Compound; Space group; System; Method; Remark; E_vac − E_CBM [eV]
tetragonal Cd₅STe₄(1 0 0) surface; I-4m2, no. 119; 6.8 Å thick film; GGA-PBEsol; -; 4.0
orthorhombic SrHN(0 0 1) surface; Cmcm, no. 63; 8.1 Å thick film; HISS; -; 1.0
monoclinic MnOF₂(0 1 0) surface; P2₁/c, no. 14; 12.3 Å thick film; r²SCAN; -; 6.1
monoclinic Zr₂N₂O(0 0 1) surface; C2/m, no. 12; 12.2 Å thick film; r2SCAN+D3(BJ)-ATM; -; 3.3
rhombohedral ZrSn₂Se₆; R-3, no. 148; free-standing 2D crystal, layer count 3; rVV10; doubtful: the cells may differ in a second way, such as a distortion that only some of them made, so their differences needn't come from the stated change; 6.0
monoclinic HfTiPt₂Se₈; C2, no. 5; free-standing 2D crystal, layer count 2; rev-vdW-DF2; doubtful: the k-points may have missed a band edge, or a crossing of bands; 5.0
BaAgF5; P-1; (001) surface, 7.6 Å film; GGA-PBEsol; -; 6.9
AgAlTe₂; -; thin (010)-oriented layer, ~9 Å slab cut parallel to {110} of the cubic parent structure, with Se occupying the outermost Te sites; HSE; -; 4.1